[r2SCAN+rVV10] β-Si3N4(0001) surface terminated with 6.0 NH2 and 6.0 NH per nm², band of the bend of NH bonded to two Si (3 modes per cell) at the reacting site before the step N-H* + HfCl4 → N-HfCl3* + HCl, cell area 1.5 nm² (remark: such values missed their lab check in r2SCAN+rVV10): ω_harm (intensity-weighted mean) = 1214 cm-1, harmonic freq. (deuterated, H → D) = 1024 cm-1
[HISS] O interstitial in low-density amorphous InGaZnO4 (5.24 g/cm³) (remark: a learned potential made the glass; not checked against measurements; it may sooner change its charge at most sites; a lower hop is often missed): standard deviation over sites of the lowest single-hop barrier (charge 0, the O-O bond passes to another pair of O) = 0.30 eV
[r2SCAN+rVV10//rev-vdW-DF2] NH3* + F* → NH2* + HF* on Al-terminated Ni2Al3(10-11) (remark: not checked against measurements): reaction energy at infinite separation of the adsorbed species = 1.27 eV
[HSE] Ga on Si's site near the interface of amorphous SiO2 on amorphous InGaZnO4, 0.1 Å into the amorphous SiO2 from interface 1, at a site bonded to 4 O (remark: one site in one model; involves a charge at which the stack's own anions bond to each other; not converged with the cell's size; this method missed its lab check; includes rebonding): mass-weighted displacement ΔQ between charge states +1 and 0 = 10.8 amu^½ Å
[RPBE//rev-vdW-DF2] Co(acac)2 adsorbed on Co/Si-terminated CoSi(100) precovered with 5.1 CH3 per nm², 1.56 nm² cell, acac: acetylacetonate (remark: the same calculation in rev-vdW-DF2 missed its lab check on clean surfaces; it binds differently on the clean surface): ΔΔE_ads vs. clean surface (positive = weaker binding) = 0.55 eV
[r2SCAN+rVV10] initially bare Si(111), with adatoms and rest atoms (2×2), after adsorbing 1.3 Cl per nm², 1.53 nm² cell (remark: this method missed its lab check on level shifts): valence band maximum of the slab's upper half relative to vacuum = -4.83 eV, LUMO level of the upper half of the slab relative to vacuum = -4.59 eV
[DD-r2SCAN] alpha-Al2O3 in R-3c, Bi on Al's site, net spin 1 μB at charge +1 and 0 μB at charge 0: mass-weighted displacement ΔQ between charge states +1 and 0 = 2.19 amu^½ Å, maximum atomic displacement between charge states +1 and 0 = 0.12 Å
[a mean-field microkinetic model on rev-vdW-DF2 (worse than guessing on published processes)] thermal AB-cycle ALD of Mo5Si3 (A = MoF6, B = SiH2I2) on Si-terminated Mo5Si3(110), doses: 10 Pa for 2 s then 100 Pa for 10 s, with 5 s purges (remark: this model missed its lab check; some by-products' volatility is assumed; saturation is unsure, as dense layers rebuild the surface; no growth of Mo5Si3; that may be false, as this functional puts deposition too far uphill): net GPC (Mo, 100 °C) = 0.00 atoms/nm², net GPC (Si, 100 °C) = 0.00 atoms/nm²
[r²SCAN] Al-doped cubic ZnS (F-43m) with 6.25% of the Zn sites substituted (1.6×10²¹ cm⁻³), periodically repeated neutral dopants, lattice constants fixed at the undoped r2SCAN values (remark: not checked against measurements; rough, as the carriers share unlike valleys): mean stress-free linear lattice strain = 0.346 %, dopant lattice expansion coefficient β = (Δa/a)/N = 2.16 Å3, theoretical Eg(strained) − Eg(unstrained) for the dopant-induced lattice strain alone = -0.048 eV
[r2SCAN+rVV10] polar orthorhombic (Pca21) ZrO2 with Sc on 12.5% of the cation sites and compensating vacancies on 3.12% of the O sites, (111) film at 0% biaxial strain, one quasi-random Zr28Sc4O62 cell (remark: the polar phase is strongly distorted): calculated density = 5.714 g/cm^3, effective polar phonon frequency ω_eff = 260 cm-1
[BEEF-vdW on rescaled rev-vdW-DF2 geometries] atomic hydrogen occupying a subsurface interstice of the stepped Rh(211) facet, H coverage 9.9 atoms/nm² (7 per cell), most weakly bound atom at its most stable subsurface site within 2.15 Å of the surface, the rest staying adsorbed (remark: the same calculation in rev-vdW-DF2 missed its lab check on pure metals): energy relative to adsorbed H = 0.54 eV
[HSE] tetragonal rutile SnO2, manganese replacing tin (Mn_{Sn}), charge 0, spin 3/2, about D2h symmetry, nucleus: Sn with 6 O at 2.05 to 2.08 Å, 3.15 Å from the atom with the most spin, mean of 2 alike (remark: the isotropic part lacks core polarization): tin-119 hyperfine tensor eigenvalue with the smallest absolute value = -94.0 MHz, principal ¹¹⁹Sn hyperfine coupling constant of intermediate magnitude = -94.9 MHz, tin-119 hyperfine tensor eigenvalue with the largest absolute value = -104 MHz
[optB88-vdW//rev-vdW-DF2] reaction Ni(CH2CHCH2)(Cp)* → Ni(CH2CCH2)(Cp)* + H* on Si-terminated NiSi2(111) precovered with 2.6 N(CH3)2 per nm², surface cell area 1.15 nm² (remark: the same calculation in rev-vdW-DF2 missed its lab check on clean surfaces' barriers; the clean surface's value is doubtful; it binds differently on the clean surface): ΔΔE_TS (covered − clean, each vs. gas phase) = 1.05 eV
[harmonic transition-state theory on rev-vdW-DF2] the reaction SiH2Cl2* → SiH2Cl* + Cl* on Ru/Si-terminated CsCl-type RuSi(110) precovered with 2.1 tmm per nm², 0.97 nm² cell, tmm: trimethylenemethane (remark: this method missed its lab check on clean surfaces' barriers; the barrier may be far too high, as the path may not begin at the reactant's lowest pose): log10 of the reverse reaction rate per site in s⁻¹ at unit coverages and 300 °C = 2.7, log10(reaction probability per collision from the gas) at 300 °C, site blocking by the layer ignored = 0.0
[r2SCAN+rVV10] W(NtBu)2(NMe2)2 adsorbed on bare TiN(111), ending in Ti, coverage 0.68 per nm², reacted: split into WC10H24N3 (on Ti), C2H5N (on Ti) and H (on Ti), 1 W-N and 1 C-H bonds opened (remark: this method missed its lab check; the slab's magnetism is unchecked; the slab's magnetism is probably much exaggerated; other products may be lower): reactive adsorption energy relative to the gas-phase molecule (negative = exothermic) = -7.78 eV
[r²SCAN] amorphous In-Ga oxide (In:Ga = 2:1), In atom (neighbours O at 2.04, 2.06, 2.09, 2.17 and 2.54 Å; nearest metal Ga at 3.10 Å; 2.18 Å from the defect) at an O vacancy (charge +2; the missing O was bonded to 4 In; nearest metals In at 2.1 Å, In at 2.2 Å, In at 2.4 Å, In at 2.7 Å and In at 3.2 Å) (remark: not checked against measurements; a learned potential made the glass; without the cell's charged background, about 0.2 eV higher per unit of positive charge; with the core hole its sign may differ): In 1s XPS binding energy shift (initial-state approximation) referenced to the mean of all In sites in the defect-free film = 0.42 eV, In 1s BE shift (initial state only, same atom, defective minus pristine) = 0.51 eV